Calculated properties

Formula, System, Theory, Remark, "Core-level O 1s binding energy (from the Fermi level, calibrated to one measured line) [eV]"
orthorhombic Hf₀.₅Zr₀.₅O₂ sandwiched between W(001) electrodes, O atom (bonded to 1 Hf at 1.94 Å and 1 Zr at 2.11 Å with an angle of 152°; 4.1 Å into the orthorhombic Hf0.5Zr0.5O2 from the electrode's outer plane that the polarization points away from) in a stack, r2SCAN ΔSCF, atoms' shifts narrowly missed their lab check; one small model of the interface; the oxide's binding energies are probably too high, 529.85